Crystal & Space group & System & Method & Result \\
\hline
BiKO2 & C2/c, no. 15 & temperature: 300 & Boltzmann equation in PET-MAD, on a structure that the potential relaxed and DFT didn't & relative weight of the Wigner coherence term in κ_lat at 300 K (BTE with an ML interatomic potential) 10 %; MLIP-BTE ratio of four-phonon to total scattering for heat-conducting modes at T = 300 K 10 %; phonon MFP at 50% of cumulative κ_L at 300 K from the Boltzmann transport equation with an MLIP 21.9 nm \\
ordered Hf0.5Zr0.5O2 & P-1, no. 2 & - & r2SCAN & high-frequency dielectric constant 4.70; lowest optical phonon frequency at Γ 109 cm^-1; maximum zone-center phonon frequency with LO-TO splitting 805 cm^-1; mean polar phonon frequency 305 cm^-1; ionic contribution to the static dielectric constant 14.1 \\
BeNa4As2 & R-3m, no. 166 & - & HSE06 & computed band gap 1.27 eV \\
Sn2ZrO6 & P-31m, no. 162 & - & r2SCAN+rVV10 & computed band gap 3.96 eV \\
tetragonal SnP & - & - & linear response in r2SCAN & EPC constant λ 0.37 \\
Cd2Hg2Na11 & Cmm2, no. 35 & - & r2SCAN & volumetric mass density 3.09 g/cm^3; formation energy ΔE_cp relative to the most competing phases 14 meV atom⁻¹; cohesion energy 1.09 eV atom⁻¹; N(E_F) 0.44 per eV per atom \\
CsHBr2 & Pnma, no. 62 & - & r2SCAN+rVV10 & computed band gap 5.21 eV \\
MgCN2 & R-3m, no. 166 & - & r2SCAN & volumetric mass density 2.46 g/cm^3; formation energy ΔE_cp relative to the most competing phases -317 meV atom⁻¹; cohesion energy 5.48 eV atom⁻¹ \\
HgAsO3 & P-31m & - & HSE06 & computed minimum direct band gap 2.86 eV; computed SOC-corrected band gap 2.54 eV \\
SrSeS & Ima2, no. 46 & - & HSE06+D3 & computed minimum direct band gap 2.85 eV; volumetric mass density 4.50 g/cm^3; formation energy ΔE_cp relative to the most competing phases 25 meV atom⁻¹ \\
CuKSe & P63/mmc, no. 194 & - & r2SCAN+rVV10 & lowest optic-mode frequency ω_opt,min 54 cm^-1; maximum zone-center phonon frequency with LO-TO splitting 218 cm^-1; summed width of the hyperbolic frequency windows 63 cm^-1 \\
Ba2N3 & P-1 & - & r2SCAN+rVV10 & volumetric mass density 4.82 g/cm^3; formation energy ΔE_cp relative to the most competing phases 25 meV atom⁻¹; cohesion energy 4.47 eV atom⁻¹; N(E_F) 0.46 per eV per atom \\
KZnAlN2 & P3m1 & - & r2SCAN & volume per atom 13.5 A^3/atom \\
BaSb2S4 & P21 & - & r2SCAN+rVV10 & volumetric mass density 4.31 g/cm^3; formation energy ΔE_cp relative to the most competing phases 55 meV atom⁻¹; cohesion energy 3.84 eV atom⁻¹ \\
RhPb3 & P63/mcm & - & the learned potential PET-MAD, at its own relaxed structure and not DFT's & equilibrium volume predicted by a machine-learned interatomic potential 26.62 A^3/atom; E_form (relaxed and evaluated with an ML potential) -0.029 eV atom⁻¹; E_hull (ML potential only, no DFT relaxation) 86 meV atom⁻¹ \\
Na2K2Se3S3 & P1, no. 1 & - & r2SCAN, of the electrons alone, at long wavelengths & birefringence magnitude 0.840; refraction index 2.333 \\